Calculated properties

Calculations on Ta-substituted InGaZnO4 (R3m, 11.1% of the Zn sublattice, 1.4×10²¹ cm⁻³) (Ga/Zn layer-ordered crystal, periodic neutral dopants on C_s sites, pristine r2SCAN cell, no SOC) with HSE06 on r²SCAN geometries (remark: not checked against measurements; another form is close in energy, and other methods may prefer it; unreliable, as the coarse k-mesh may polarize the carriers falsely) yield a spin splitting of the valence band edge (minority minus majority) of 0.003 eV and a spin splitting of the conduction band edge (minority minus majority) of 0.030 eV.